NH2/NH-terminated β-Si3N4(0001) (6.0 NH2/nm², 6.0 NH/nm²), etch step (*N)2Si(OH)2 + H2O(g) + H2O(g) → (*N)Si(OH)3 + *NH + H2O(g) (H2O breaking the Si-N back bond, with a second H2O as the proton's relay; once the site has reacted with 1 H2O; the site also has a dative bond to *NH2), 1.50 nm² cell | r²SCAN+rVV10 | zero-point energy correction to the co-adsorption energy of the two reactant molecules: 0.20 eV
GaN(0001), with OH on three in four of the top Ga atoms and H2O on the rest, etch step *Ga + *OH + HCl(g) + H2O(g) → *Ga-Cl + H2O(g) + H2O(g) (HCl turning OH into H2O, with H2O as the proton's relay), 1.05 nm² cell | r²SCAN+rVV10 (remark: the polar slab has an unscreened field; the surface is metastable, as it has a lower form) | zero-point correction to the co-adsorption energy of both molecules before reaction: 0.17 eV | zero-point contribution to the reaction energy with reactants and products both at infinite separation: 0.06 eV
hydroxylated α-cristobalite SiO2(101) with 4.9 single silanols per nm², reaction O-Ni(acac)* + H2O + H2O → O-Ni(OH)* + Hacac + H2O (co-reactant's ligand exchange; following O-H* + Ni(acac)2 → O-Ni(acac)* + Hacac; the grafted Ni is bonded to one O and one OH of the surface), 1.63 nm² cell | r²SCAN+rVV10 | zero-point correction to the co-adsorption energy of both molecules before reaction: 0.23 eV | ΔE_ZPE of the overall reaction, from separated reactants to separated products: 0.09 eV